Compound & Space group & Method & Electronic contribution to the dielectric constant & Refractive index & n$_{max}$ − n$_{min}$ & Electronic zero-frequency reflectivity R(0) & Electronic contribution to the polarizability [Å³ per formula unit] \\
\hline
Tb$_5$O$_{10}$Se$_2$Cl$_3$ & No. 12 & HSE06 & 3.50 & 1.87 & 0.117 & 0.092 & 35.4 \\